a lone molybdenum adatom on a pseudomorphic Ag monolayer film on Pt(111) was studied in r2SCAN+rVV10 (remark: not checked against measurements; the slab's magnetism may be an artefact; the added element's arrangement is assumed), where its hopping diffusion barrier E_hop along the lowest-barrier direction equals 0.037 eV.
Within RPBE, an individual Rh adatom on Rh(111) with a 25% monolayer coverage of Cl (remark: not checked against measurements; a lower route may have been missed; the added element's arrangement is assumed) is found to have a hopping diffusion barrier E_hop along the lowest-barrier direction of 0.483 eV.
an individual Cu adatom on Cu(100) with a 25% monolayer coverage of S was studied in r2SCAN+rVV10 (remark: not checked against measurements; the added element's arrangement is assumed), where its hopping diffusion barrier E_hop along the lowest-barrier direction equals 0.808 eV.
Within RPBE, a single palladium atom on the (211) face of tungsten (remark: the same calculation in r2SCAN+rVV10 missed its lab check on barriers) is found to have a hopping diffusion barrier E_hop along the lowest-barrier direction of 0.276 eV and a second-lowest directional hopping barrier for surface diffusion of 0.813 eV.
one adsorbed Ir atom on a (0001)-oriented Ru substrate compressed by 3% along both in-plane directions was studied in DFT (PBEsol) (remark: not checked against measurements), where its hopping diffusion barrier E_hop along the lowest-barrier direction equals 0.397 eV.
Within DFT (PBEsol), a single copper atom on the (0001) face of magnesium (remark: the same calculation in r2SCAN+rVV10 missed its lab check on barriers) is found to have a hopping diffusion barrier E_hop along the lowest-barrier direction of 0.010 eV.
Within r2SCAN+rVV10, a lone tungsten adatom on a pseudomorphic Ta monolayer film on Mo(110) (remark: not checked against measurements; the added element's arrangement is assumed) is found to have a hopping diffusion barrier E_hop along the lowest-barrier direction of 0.600 eV.
In_1 on clean TiN(100) was studied in r2SCAN+rVV10 (remark: this method missed its lab check on barriers; the program warned about an electronic state), where its hopping diffusion barrier E_hop along the lowest-barrier direction equals 0.257 eV.
Within RPBE, a single W adatom on Ta(110) (remark: the same calculation in r2SCAN+rVV10 missed its lab check on barriers) is found to have a hopping diffusion barrier E_hop along the lowest-barrier direction of 0.766 eV.
Within rev-vdW-DF2, a single Au adatom on θ-TaN(0001), with a full layer of NH in the places of the next N (remark: the same calculation in r2SCAN+rVV10 missed its lab check on barriers; an idealized termination) is found to have a hopping diffusion barrier E_hop along the lowest-barrier direction of 0.015 eV.
a single cobalt atom on the (111) face of nickel was studied in r2SCAN+rVV10 (remark: this method missed its lab check on barriers), where its hopping diffusion barrier E_hop along the lowest-barrier direction equals 0.070 eV.
Within RPBE, a single cerium atom on the (111) face of silver (remark: the same calculation in r2SCAN+rVV10 missed its lab check on barriers) is found to have a hopping diffusion barrier E_hop along the lowest-barrier direction of 0.010 eV.
a single Cu adatom on Co(0001) with Ti in a quarter of its top layer was studied in r2SCAN+rVV10 (remark: not checked against measurements; the added element's arrangement is assumed), where its hopping diffusion barrier E_hop along the lowest-barrier direction equals 0.594 eV.
Within RPBE, a single Cl adatom on bare NiSi(010), in the setting Pnma, whose b is the shortest axis (remark: the same calculation in r2SCAN+rVV10 missed its lab check on barriers; probably depends on the cell's size; the thin slab distorts; the surface is metastable, as it has a lower form) is found to have a hopping diffusion barrier E_hop along the lowest-barrier direction of 0.454 eV and a second-lowest directional hopping barrier for surface diffusion of 0.956 eV.
a lone aluminum adatom on otherwise adsorbate-free β-Mo₂N(001) was studied in RPBE (remark: the same calculation in r2SCAN+rVV10 missed its lab check on barriers), where its hopping diffusion barrier E_hop along the lowest-barrier direction equals 0.766 eV.
Within DFT (PBEsol), a single Ru adatom on diamond(111), with one H on each top C atom (remark: the same calculation in r2SCAN+rVV10 missed its lab check on barriers; it has partly or wholly broken a bond of the surface; assumes that the spin changes freely along the path) is found to have a hopping diffusion barrier E_hop along the lowest-barrier direction of 0.109 eV.